First-principles data

Formula & Symmetry & Functional & Result \\
\hline
Y3BeCrS7 & P63 & DFT-r2SCAN & nearest neighbours (Be–S) 2.11 Å; nearest neighbours (Cr–S) 2.39 Å; nearest neighbours (Y–S) 2.67 Å \\
Na₅GeAs₃ & P2₁/c & DFT-r2SCAN & nearest neighbours (Ge–As) 2.44 Å; nearest neighbours (Na–As) 2.92 Å \\
Cr7Se8 & C2/m & DFT-r2SCAN & nearest neighbours (Cr–Se) 2.58 Å \\
LuCoSn & Pnma & DFT-r2SCAN & nearest neighbours (Co–Sn) 2.61 Å; nearest neighbours (Lu–Co) 2.88 Å \\
KSrCoH₆ & F4̄3m & DFT-r2SCAN & nearest neighbours (Co–H) 1.55 Å; nearest neighbours (K–H) 2.69 Å; nearest neighbours (Sr–H) 2.69 Å \\
C2H6MgO6 & P21/c & r²SCAN+rVV10 & nearest neighbours (H–O) 0.98 Å; nearest neighbours (H–C) 1.10 Å; nearest neighbours (C–O) 1.25 Å; nearest neighbours (Mg–O) 2.04 Å \\
Pb₄HgF₁₀ & R3̄m & DFT-r2SCAN & nearest neighbours (Hg–F) 2.30 Å; nearest neighbours (Pb–F) 2.46 Å \\
Rb₄Ce₃InS₈ & R3̄m & r²SCAN+rVV10 & nearest neighbours (In–S) 2.75 Å; nearest neighbours (Ce–S) 2.85 Å; nearest neighbours (Rb–S) 3.30 Å \\
FrAgO & I4/mmm & r²SCAN+rVV10 & nearest neighbours (Ag–O) 2.05 Å; nearest neighbours (Fr–O) 3.01 Å \\
C₃H₅N₃O₈ & Cmc2₁ & r²SCAN+rVV10 & nearest neighbours (C–H) 1.09 Å; nearest neighbours (O–N) 1.20 Å \\
Y₂Pd₆As₃ & P6̄2m & DFT-r2SCAN & nearest neighbours (Pd–As) 2.41 Å; nearest neighbours (Y–Pd) 3.00 Å \\
SrNiIr₂Ga₄ & R3̄m & DFT-r2SCAN & nearest neighbours (Ni–Ga) 2.50 Å; nearest neighbours (Ir–Ga) 2.55 Å; nearest neighbours (Sr–Ga) 3.19 Å \\